Calculated properties

compound; system; theory; remark; log10 of the uptake rate on oxidised Mo over that on HfO2 (150 °C); log10 of the uptake rate on oxidised Mo over that on HfO2 (250 °C); log10 of the uptake rate on oxidised Mo over that on HfO2 (350 °C)
amorphous MoO3 slab model of molybdenum native oxide with 4.1 OH/nm² compared to an amorphous HfO2 slab with 6.7 OH/nm²; initial uptake of tetrakis(tert-butoxo)hafnium with no inhibitor, precursor at 10 Pa; transition-state theory on rev-vdW-DF2//r2SCAN+rVV10 (no better than guessing on published processes); "this method missed its lab check on sticking probabilities; first steps on ideal surfaces, not a film's selectivity; one patch of a glass that a learned potential made; this approach missed its lab check on selectivity; uptake on oxidised Mo may be too high"; 0.0; 0.0; 0.1